When pyridine adsorbed on amorphous Ta2O5 with 4.7 OH per nm² (coverage 0.79 per nm², intact) is calculated with r²SCAN+rVV10 (remark: distant slab atoms move, so it may depend on the cell's size; one small patch, and a learned potential made the glass; the surface is metastable, as it has a lower form), the Bader charge on the adsorbate (net, positive for electron loss) is 0.12 e and the adsorption-induced vacuum level shift is -0.05 eV.

We ran hybrid DFT (HSE06) on the C-Sr pair (C_O–Sr_Zr) in monoclinic zirconium(IV) oxide (space group P2₁/c) (charge -1, spin 1/2, on the O site with 3 Zr at a mean 2.09 Å, about C1 symmetry, nucleus: O with 3 Zr at 2.07 to 2.10 Å, 2.76 Å from the atom with the most spin) (remark: the sign means little, as η is near 1) and found that its eQV_zz/h at the ¹⁷O nucleus is -0.92 MHz and its quadrupolar asymmetry parameter ηQ is 0.92.

When SiCl₄(a) → SiCl₃(a) + Cl(a) on Si-terminated Mo₃Si(110) predosed to a coverage of 5.9 I atoms/nm² (1.35 nm² cell) is calculated with rev-vdW-DF2 (remark: this method missed its lab check on clean surfaces' barriers; the layer rearranges into a higher form than its reference, and a lower one may exist; DFT didn't follow the whole path), the forward activation barrier from the adsorbed reactant is 2.60 eV and the transition-state level on the energy profile, with the gas-phase reactant as zero is 2.29 eV.

We ran r²SCAN molecular dynamics on one impact of a neutral 50 eV Ar atom on Si(100)-(2×1), with one F on each dimer atom (incident at 55° from the normal, on a line that passes 1.84 Å from F 1.5 Å above the top and 1.23 Å from F 1.5 Å above the top, slab at 0 K, depths below the host's highest atom, negative above it) (remark: one trajectory, not a mean) and found that its projectile depth after 0.8 fs is -4.03 Å, its projectile depth after 5 fs is -3.66 Å, its projectile depth after 9.2 fs is -3.28 Å, its projectile depth after 13.4 fs is -2.91 Å, its projectile depth after 17.6 fs is -2.55 Å and its projectile depth after 21.9 fs is -2.19 Å.

We ran DFT (r2SCAN) on interstitial He (Heᵢ) in tantalum(IV) carbide (space group Fm3̄m) (most stable site, He next to 4 C and 4 Ta) and found that its net Bader charge of helium is -0.16 e and its He Bader volume is 3.1 Å^3.

When a Ga vacancy near the interface of Si3N4 on the polar faces of Al0.25Ga0.75N (3.2 Å into the Al0.25Ga0.75N from interface 1, the metal face, (0001), of Al0.25Ga0.75N against Si3N4, at a site bonded to 4 N) is calculated with hybrid DFT (HSE06) (remark: one site in one model; a metastable level; a broken-symmetry spin state; this method missed its lab check), the Franck–Condon (vertical) charge transition level, +1 → 0, above the Al₀.₂₅Ga₀.₇₅N valence band edge is 1.37 eV, the structural relaxation energy after vertical charging, q = +1 to q = 0 is 0.45 eV, the Franck–Condon (vertical) charge transition level, 0 → +1, above the Al₀.₂₅Ga₀.₇₅N valence band edge is 0.34 eV, the structural relaxation energy after vertical charging, q = 0 to q = +1 is 0.58 eV and the total mass-weighted displacement, +1/0 is 2.0 amu^½ Å.

We ran r²SCAN+rVV10 on the band of the umbrella of CH3 bonded to C (6 modes per cell) at the reacting site after the step N-H* + Mo(NtBu)2(NMe2)2 → N-Mo(NtBu)2(NMe2)* + HNMe2 on β-Si3N4(0001) with 6.0 NH2 and 6.0 NH per nm² (1.5 nm² cell) (remark: such values missed their lab check in r2SCAN+rVV10; the product may have lower forms) and found that its ν̃_harm of the band's lowest-wavenumber component is 1364 1/cm, its ω_harm (highest mode of the band) is 1402 1/cm, its harmonic wavenumber ν̃ probed by a surface-normal electric field is 1376 1/cm and its harmonic wavenumber for an electric field parallel to the surface is 1368 1/cm.

We ran r²SCAN+rVV10 on a Si atom (in SiH2; bonded to 2 H, and to 3 Cu of the surface) of the adsorbed product of the step SiH2Cl* → SiH2* + Cl* (earlier: SiH2Cl2 dissociates at its bond to Cl) on clean Cu(111) (coverage 1.14 per nm²) (remark: the product may have lower forms) and found that its shortest Si–H bond length is 1.49 Å, its longest Si–H bond length is 1.60 Å, its shortest adsorbate–surface Si–Cu distance is 2.24 Å, its largest Si(adsorbate)–Cu(surface) bond distance is 2.33 Å and its Δz above the uppermost heavy atom of the adsorbate-free surface is 1.7 Å.

We ran HSE06-D3(BJ)//r²SCAN+rVV10 on the reaction O-H* + AlCl3 → O-AlCl2* + HCl (first ligand exchange) on hydroxylated β-Ga₂O₃(010) with a terminal-OH coverage of 5.8 per nm² and a bridging-OH coverage of 5.8 per nm² (1.37 nm² cell) (remark: r2SCAN+rVV10 missed its lab check on barriers; a lower path may exist; the saddle may be that of another motion) and found that its reaction barrier starting from an intermediate, E_act is 1.15 eV, its ETS relative to separated reactants is -2.10 eV and its reverse barrier from an intermediate is 1.08 eV.

We ran DFT (r2SCAN) on MgZnO₂:Hf (Pmc2₁, No. 26) with Hf substituting for 3.12% of the Mg (6.6×10²⁰ cm⁻³) (ordered alloy, periodic array of neutral dopants, at the undoped r2SCAN lattice, no spin-orbit coupling) (remark: the same calculation in HSE06 missed its lab check) and found that its a-axis optical effective mass of the pure host with the Fermi level rigidly shifted to give the same electron density is 0.496 m_e, its m_opt,b of the pristine host under rigid-band electron doping to the same carrier concentration is 0.516 m_e and its c-axis optical effective mass of the undoped host at the same electron density in the rigid-band approximation is 0.505 m_e.

We ran DFT (r2SCAN) on cleavage through a sheet of Ni on Au sites in the (111) plane of Au (space group Fm-3m) (3.39 Ni per nm² or 1 per 4 primitive cells of the plane, neutral cell, cut between atomic planes 2.38 Å apart, with Ni on the relaxed surface after cleaving) and found that its net Bader charge of nickel is 0.45 e, its minimum Ni-Au distance is 2.71 Å, its height of nickel relative to the outermost substrate atom is -0.22 Å and its atomic magnetic moment of nickel is 0.99 μ_B.

We ran PBEsol with a finer k-mesh on r²SCAN+rVV10 geometries on a hexagonal wurtzite Al₀.₆₇Sc₀.₃₃N(0001) slab between the Ti-terminated (111) surfaces of two TiN electrodes shorted together (8 cation planes thick, ordered alloy with zigzag chains of the rarer cation, rock-salt TiN strained to fit the film, single domain, with 1/3 F added for each outermost cation at its top interface, at the bottom electrode) (remark: the same calculation in r2SCAN+rVV10 missed its lab check; the electrode is strained by up to 5.6%; an interface reacted; a band edge is near the Fermi level in r2SCAN+rVV10, so carriers may spill into the film; includes any change in the interface's bonding) and found that its change in the interfacial barrier EC − EF on ferroelectric switching (P away from minus toward the electrode) is -1.12 eV.

When the ligand transfer F* + SiCl3(CH3) → Cl* + SiFCl2(CH3), which hands Cl to a top Zr atom (originally bonded to 6 F) on ZrF₄ (β polymorph), (1̄11) surface (1.80 nm² cell) is calculated with r²SCAN+rVV10 (remark: this method missed its lab check on barriers), the activation barrier relative to the adsorbed state is 0.97 eV, the transition state energy with respect to the separated reactants is 0.35 eV, the reverse barrier height referenced to the adsorbed products is 1.25 eV and the overall energy barrier, desorption included (largest energy rise from any state to any later state) is 0.97 eV.

We ran rev-vdW-DF2//r²SCAN+rVV10 on the ligand transfer F* + Hacac → acac* + HF, which hands acac to a top In atom (originally bonded to 3 O and 3 F) on F-covered bixbyite In₂O₃(111) with 3.4 F atoms per nm² (1.78 nm² cell) (remark: not checked against measurements; the reagent may bind far more strongly at the surface's O) and found that its E_ads before reaction (negative = bound) is -0.69 eV.

We ran DFT (r2SCAN) on the Hf-N pair (Hf_Si–N_O) in alpha-quartz silicon(IV) oxide (space group P3₂21) (in its lowest form at each charge) (remark: depends on the cell's size; not checked against measurements) and found that its ΔV_rel (q = +2, EF = EV) is 2.4 Å^3 and its relaxation volume for q = +2, EF at the CBM is 32.3 Å^3.

We ran HSE06 on r²SCAN geometries on an O atom (bonded to 3 Ga; to 2 Ga without the defect; 2.56 Å from the defect) at an O vacancy with one H 2.1 Å away (charge -1; as H on metal; the missing O was bonded to 3 Ga; the metals nearest to the vacant site are Ga at 1.5 Å, Ga at 1.6 Å, Ga at 2.1 Å, Ga at 3.2 Å and Zn at 3.3 Å) in Ga-Zn-O in the amorphous phase (Ga:Zn at. ratio 5:1) (remark: such values missed their lab check; a learned potential made the glass; metals trap two of the electrons) and found that its electric quadrupole coupling constant C_Q of the O-17 nucleus is 5.26 MHz.

When gaseous Cr(CO)4(OH2) (name: aquatetracarbonylchromium) is calculated with ωB97X-D3(BJ), the energy of zero-point vibrations is 1.618 eV.

When migration of the Sb interstitial in niobium disilicide (space group P6₂22) is calculated with DFT (r2SCAN) (remark: not checked against measurements), the diffusion barrier along [001] is 2.44 eV, the migration energy for three-dimensional diffusion is 2.77 eV and the formation energy of the highest transition state for Sb migration, referenced to bulk Sb is 6.93 eV.

When an O atom (bonded to 1 In, 1 Ga and 2 Zn; 3.36 Å from the defect) at an O vacancy (charge +2; the missing O was bonded to 2 In and 1 Ga; nearest metals Ga at 2.3 Å, In at 2.5 Å, In at 2.6 Å, Zn at 2.9 Å and In at 3.1 Å) in amorphous In-Ga-Zn oxide (In:Ga:Zn = 3:2:1) is calculated with DFT (r2SCAN) (remark: not checked against measurements; a learned potential made the glass; without the cell's charged background, about 0.2 eV higher per unit of positive charge; with the core hole its sign may differ), the O 1s XPS binding energy shift (initial-state approximation) referenced to the mean of all O sites in the defect-free film is 0.12 eV and the change in the atom's initial-state O 1s binding energy on introducing the defect is -0.22 eV.

We ran RPBE on an isolated Zr adatom at a close-packed step edge of W(110) (remark: the same calculation in r2SCAN+rVV10 missed its lab check on barriers) and found that its terrace hopping barrier, upper terrace is 0.436 eV, its energy barrier for hops parallel to the step, at its lower edge is 0.564 eV, its downhill hopping barrier across the step, from the upper edge is 1.625 eV, its Schwoebel barrier for hopping over the step edge (descent saddle less terrace saddle) is 1.597 eV, its step-edge exchange barrier for downward transport, referenced to the adatom at the upper edge is 1.612 eV and its Ehrlich–Schwoebel barrier for exchange (step-descent saddle energy minus terrace saddle energy) is 1.584 eV.

When an In atom (bonded to 6 O; to 5 O without the defect; 3.62 Å from the defect) at an O vacancy with one H 3.2 Å away (charge -1; as H on metal; the missing O was bonded to 4 In; the metals nearest to the vacant site are In at 1.8 Å, In at 1.8 Å, In at 2.4 Å, In at 3.8 Å and In at 3.8 Å) in amorphous In-Ga oxide (In:Ga = 3:1) is calculated with DFT (r2SCAN) (remark: such values missed their lab check, which had only other elements; a learned potential made the glass; metals trap two of the electrons, and in HSE06 such forms are almost never as stable as charge +1), the ¹¹⁵In quadrupole coupling C_Q (eQV_zz/h) is 121 MHz and the ηQ is 0.56.

We ran DFT (PBEsol) on Rh at the Σ13 (510) symmetric tilt grain boundary about [001] in bcc Mo (one solute atom per 0.76 nm²) (remark: only its sign in r2SCAN was checked against measurements) and found that its solute-induced change in the work of separation per solute atom in the Rice-Wang model, lowest-energy site on either fracture surface (negative = embrittling) is -0.77 eV.

When thermal ALD of Mo₅Si₃ on Si-terminated Mo₅Si₃(110) using MoF₆, SiH₄ and H₂ in sequence (doses: 10 Pa for 2 s then 100 Pa for 10 s then 100 Pa for 10 s, with 5 s purges) is calculated with a mean-field microkinetic model on RPBE//rev-vdW-DF2 (worse than guessing on published processes) (remark: this model missed its lab check; some by-products' volatility is assumed; saturation is unsure, as dense layers rebuild the surface; self-limited growth, off the film's composition; the amount may depend on the film's assumed reach), the net number of Mo atoms deposited per unit area per cycle at 400 °C is 3.2 atoms/nm² and the net number of Si atoms deposited per unit area per cycle at 400 °C is 6.5 atoms/nm².

When the band of the antisymmetric deformation of CH3 bonded to Al (10 modes per cell) at the reacting site after the step O-SiMe3* + Al2Me6 → O-Al2Me5* + SiMe4 (earlier: SiMe3(NMe2) binds at O-H and loses NMe2 as HNMe2) on OH-terminated α-Al₂O₃(0001) with 15.3 bridging OH nm⁻² (1.4 nm² cell) is calculated with DFT (PBEsol) (remark: such values missed their lab check in r2SCAN+rVV10; the product may have lower forms), the intensity-weighted average harmonic wavenumber is 1390 1/cm.

When interstitial H (Hᵢ) in cubic zinc telluride (net spin 0 μB at charge +1 and 1 μB at charge 0) is calculated with DD-r²SCAN (remark: one charge is never the lowest (negative U)), the offset ΔQ of the potential energy curve minima for charge states +1 and 0 is 4.28 amu^½ Å and the maximum ionic displacement between the +1 and 0 charge states is 0.32 Å.

We ran r²SCAN+rVV10 on a bilayer of ZrSSe (S-Zr-Se from the bottom) on ZrSSe (Se-Zr-S from the bottom) in AcB CaB stacking (sites lettered from the bottom, anions in capitals) (remark: not checked against measurements) and found that its interlayer distance between facing atomic planes is 3.070 Å, its electrostatic potential step Δφ across the slab (vacuum above minus below) is -6.9 mV, its interlayer shear frequency ωS in the rigid-layer model is 14.4 1/cm, its ω_LBM (rigid layers) is 33.6 1/cm, its interlayer electrostatic potential difference (top minus bottom, averaged over each layer's atoms) is -2.1 mV and its electron transfer from the bottom layer to the top layer is 0.24 ×10¹² cm⁻².

When Ni incorporated on the Sn sublattice (Ni_Sn) in rutile tin(IV) oxide (charge -1, spin 3/2, about D2h symmetry, nucleus: Sn with 6 O at 2.05 to 2.09 Å, 3.67 Å from the atom with the most spin, mean of 4 alike) is calculated with hybrid DFT (HSE06) (remark: the ground state is unsure; the isotropic part lacks core polarization), the principal ¹¹⁹Sn hyperfine coupling constant of smallest magnitude is -0.47 MHz, the intermediate-magnitude principal value of the ¹¹⁹Sn hyperfine tensor is 3.38 MHz and the A(¹¹⁹Sn) principal value (largest in magnitude) is 3.68 MHz.

When the product complex of Nb(N(CH₃)₂)5 + CH₃OH → Nb(N(CH₃)₂)4(CH₃O) + HN(CH₃)₂ (gas-phase protolysis) (singlet) is calculated with PBE0-D3(BJ)//ωB97X-D3(BJ) (remark: not checked against measurements), the H − H(separated reactants) at 298 K is -93.9 kJ mol⁻¹.

When atomic F adsorbed on Si-terminated MnP-type RhSi(011) (axes b < a < c) precovered with 7.6 F per nm² (1.58 nm² cell) is calculated with rev-vdW-DF2 (remark: the surface itself rearranges; the layer rearranges into a higher form than its reference, and a lower one may exist; an adsorbed state may be short-lived; the search may have missed a lower arrangement of the layer), the Bader charge on the adsorbate (net) is -0.84 e, the ΔWF on adsorption is 0.03 eV and the highest-frequency harmonic mode of the adsorbate is 644 1/cm.

When thermal ALD of CuAl on Al/Cu-terminated η2-CuAl(001) (axes b < c < a) from [CuCl]3, then Al(C2H5)3 (doses: 10 Pa for 2 s then 100 Pa for 10 s, with 5 s purges) is calculated with a mean-field microkinetic model on optB88-vdW//rev-vdW-DF2 (worse than guessing on published processes) (remark: this model missed its lab check; growth may be false or begin too cold, as the functionals may put it too far downhill; growth from the precursor alone may be false; saturation is unsure, as dense layers rebuild the surface; self-limited growth, off the film's composition), the net number of Al atoms deposited per unit area per cycle at 100 °C is 0.00 atoms/nm² and the net number of Cu atoms deposited per unit area per cycle at 100 °C is 0.75 atoms/nm².

When ZnEt2 adsorbed on bare tetragonal SrTiO3(001), SrO-ended (coverage 0.83 per nm², intact) is calculated with r²SCAN+rVV10 (remark: the real surface's reconstruction is left out), the shortest Zn(adsorbate)-Sr(surface) bond length is 3.21 Å, the shortest C(adsorbate)-Sr(surface) bond length is 2.99 Å, the shortest Zn(adsorbate)-O(surface) bond length is 1.96 Å and the largest adsorption-induced change in Zn-C bond length is 0.078 Å.

When the gas-phase dissociation VO(OEt)3⁻ → VO(OEt)2⁻ + OEt is calculated with ωB97M-V//ωB97X-D3(BJ) (remark: not checked against measurements; a structure keeps a stray imaginary mode), the dissociation energy (T = 0 K) is 3.73 eV.